Computed values

Q: What does LAK on r2SCAN geometries give for an In atom (bonded to 6 O; 2.75 Å from the defect) at interstitial H (charge -1; as a hydroxyl; nearest metals Zn at 2.5 Å, Ga at 2.7 Å, Zn at 2.7 Å, In at 2.8 Å and Zn at 2.8 Å) in am-InGaZnO4 (remark: such values missed their lab check, which had only other elements; a learned potential made the glass; metals trap two of the electrons, and in HSE06 such forms are almost never as stable as charge +1; includes a lasting rearrangement of the glass)?
A: The quadrupole coupling C_Q of ¹¹⁵In is -275 MHz.